Simulation summary

When the reaction Ge-H* + GeCl4 → Ge-Cl* + GeHCl3 on dimerized Ge(100)-(2×1) surface saturated with one H atom per dimer atom (1.28 nm² surface unit cell) is calculated with r2SCAN+rVV10 (remark: this method missed its lab check on barriers), the reaction barrier from the adsorbed state is 1.16 eV and the transition-state energy relative to the separated reactants is 0.79 eV.

We ran RPBE//r2SCAN+rVV10 on the etch step (*Si)SiHCl2 + HF(g) → *SiH + SiHCl2F(g) (HF breaking the last Si-Si back bond) on (111) surface of silicon with every outermost atom terminated by a single hydrogen atom (1.15 nm² supercell) (remark: r2SCAN+rVV10 missed its lab check on barriers) and found that its activation energy E_a with respect to the adsorbed reactant state is 1.57 eV, its transition-state energy relative to the separated reactants is 1.55 eV and its activation energy of the reverse reaction starting from the adsorbed products is 2.81 eV.

When the reaction N-H* + Zr(NMe2)4 → N-Zr(NMe2)3* + HNMe2 (first ligand exchange) on β-Si3N4(0001) surface with 6.0 NH2/nm² and 6.0 NH/nm² (surface cell area 1.50 nm²) is calculated with HSE06-D3(BJ)//r2SCAN+rVV10 (remark: r2SCAN+rVV10 missed its lab check on barriers), the energy barrier measured from the adsorbed state is 0.70 eV, the transition-state energy relative to the separated reactants is -0.27 eV, the reverse reaction barrier relative to the adsorbed product state is 0.55 eV and the overall energy barrier including desorption (largest rise from any state to a later one) is 0.70 eV.

When the reaction O-SiMe3* + HfCl4 → O-HfCl3* + SiMe3Cl (inhibitor's displacement; following O-H* + SiMe3(NMe2) → O-SiMe3* + HNMe2; the grafted Si is bonded to one O of the surface) on silanol-terminated SiO2(101) in the α-cristobalite structure, α_OH = 4.9 OH/nm² (single silanols only) (surface cell area 1.63 nm²) is calculated with ωB97M-V//r2SCAN+rVV10 (remark: not checked against measurements), the energy barrier measured from the adsorbed state is 1.87 eV, the transition-state energy relative to the separated reactants is 0.70 eV, the reverse reaction barrier relative to the adsorbed product state is 1.48 eV and the overall energy barrier including desorption (largest rise from any state to a later one) is 1.87 eV.

When the reaction pyrrole → NC4H4* + H* (by N-H scission) on amorphous Al2O3 with 7.2 OH/nm² (1.11 nm² surface unit cell) is calculated with HSE06-D3(BJ)//r2SCAN+rVV10 (remark: r2SCAN+rVV10 missed its lab check on barriers; includes a surface proton's move; one patch of a glass that a learned potential made; the slab has a lower form), the reaction barrier from the adsorbed state is 1.40 eV.

We ran rev-vdW-DF2//r2SCAN+rVV10 on the reaction HfCp(NMe2)3 → Hf(NMe2)3* + C5H5* (HfCp(NMe2)3 = (cyclopentadienyl)tris(dimethylamido)hafnium) on clean Mo(110) (1.12 nm² surface unit cell) (remark: r2SCAN+rVV10 missed its lab check on barriers; a higher saddle may lie on the way; crowded by its periodic images; the saddle covers only part of the step) and found that its reaction barrier from the adsorbed state is 0.82 eV and its transition-state energy relative to the separated reactants is -2.07 eV.

We ran HSE06-D3(BJ)//r2SCAN+rVV10 on the reaction SnH4(g) + H* → SnH3* + H2(g) (exchange with a surface group; the two bonds swap partners) at a surface Ge atom next to Si on H-terminated Si(001)-(2×1) (surface cell area 2.36 nm²) (remark: not checked against measurements) and found that its energy barrier measured from the adsorbed state is 1.82 eV, its transition-state energy relative to the separated reactants is 1.46 eV, its reverse reaction barrier relative to the adsorbed product state is 2.30 eV and its overall energy barrier including desorption (largest rise from any state to a later one) is 1.82 eV.

We ran ωB97M-V//r2SCAN+rVV10 on the reaction HfCp2Me2 → Hf(C5H5)2Me* + Me* (HfCp2Me2 = bis(cyclopentadienyl)dimethylhafnium) on amorphous Ta2O5 with 4.7 OH/nm² (1.27 nm² surface unit cell) (remark: r2SCAN+rVV10 missed its lab check on barriers; one patch of a glass that a learned potential made; the slab has a lower form) and found that its reaction barrier from the adsorbed state is 0.84 eV and its transition-state energy relative to the separated reactants is -0.64 eV.